Simulation summary

According to r2SCAN+rVV10, a (11-20)-oriented surface of Rh3Te8 (R-3, #148) has a surface energy of 0.80 J/m2. At the r2SCAN meta-GGA level, a (11-1)-oriented surface of titanium dioxide (C2/m, #12) shows a surface energy of 0.96 J/m2. Experiment gives TiO2 (rutile, P42/mnm) a mean surface energy of 2.2 J/m² (anhydrous surface). At the r2SCAN meta-GGA level, a (001)-oriented surface of ZrAu (P4/mmm, #123) shows a surface energy of 1.12 J/m2. At the r2SCAN+rVV10 level, the (10-13) surface of HoErTaB6 (P6mm) shows a surface energy of 2.70 J/m2.